[DFT-r2SCAN] monoclinic La4Ni2N in C2/m: cell volume per atom = 23.5 Å^3/atom